Task: estimate the r2SCAN+rVV10 result for a free-standing HfO$_{2}$ slab (parent phase: tetragonal P42/nmc, orientation: (110), cation layers: 8) (indexed on a 3.6 × 3.6 × 5.2 Å cell, in-plane lattice relaxed, with areas as cut, bare) (remark: not checked against measurements).
Answer: interlayer spacing between cation layers 1 and 2 (numbered from the surface with the higher vacuum level) 2.608 Å, interlayer spacing between cation layers 2 and 3 (numbered from the surface with the higher vacuum level) 2.577 Å, interlayer spacing between cation layers 3 and 4 (numbered from the surface with the higher vacuum level) 2.546 Å, interlayer spacing between cation layers 4 and 5 (numbered from the surface with the higher vacuum level) 2.542 Å, interlayer spacing between cation layers 5 and 6 (numbered from the surface with the higher vacuum level) 2.554 Å and interlayer spacing between cation layers 6 and 7 (numbered from the surface with the higher vacuum level) 2.563 Å

Task: estimate the r2SCAN+rVV10 result for a free-standing Hf$_{0.5}$Zr$_{0.5}$O$_{2}$ slab (parent phase: tetragonal P42/nmc, orientation: (110), cation layers: 12) (indexed on a 3.6 × 3.6 × 5.2 Å cell, Hf and Zr in alternate planes, bare) (remark: not checked against measurements; it may have no barrier to the lower form; only metastable).
Answer: interlayer spacing between cation layers 1 and 2 (numbered from the surface, averaged over both faces) 2.661 Å, interlayer spacing between cation layers 2 and 3 (numbered from the surface, averaged over both faces) 2.648 Å, interlayer spacing between cation layers 3 and 4 (numbered from the surface, averaged over both faces) 2.576 Å, interlayer spacing between cation layers 4 and 5 (numbered from the surface, averaged over both faces) 2.562 Å, interlayer spacing between cation layers 5 and 6 (numbered from the surface, averaged over both faces) 2.533 Å and interlayer spacing between cation layers 6 and 7 (numbered from the surface, averaged over both faces) 2.533 Å